MoCu2 [I4/mmm] was studied in HSE, where its electronic density of states near the Fermi level (within about 0.2 eV) equals 0.509 states/eV per atom and its average band velocity magnitude at E_F equals 5.974 10⁵ m/s. Within vdW-DF-cx, tetragonal NbNi2Mg [P4/mmm, No. 123] is found to have an electronic density of states near the Fermi level (within about 0.2 eV) of 0.787 states/eV per atom and an average band velocity magnitude at E_F of 3.065 10⁵ m/s.